ordered ZnSe₀.₂₅S₀.₇₅ [P4̄3m, no. 215]
functional: B1WC
remark: doubtful: it includes the strain energy of another functional's geometry
excess enthalpy over a mechanical mixture of F4̄3m ZnS and F4̄3m ZnSe: 7.611 meV per atom